Computed values

When the Zr-Pt-Ga compound ZrPtGa in P6_3/mmc (under uniaxial strain of +1.5% in the [11-20] direction) is calculated with PBEsol (remark: without LO-TO splitting), the highest Γ-point phonon frequency is 263 cm⁻¹.
When Fr2MoOBr5 in I4mm is calculated with HSE06, the V/N is 38 Å3/atom.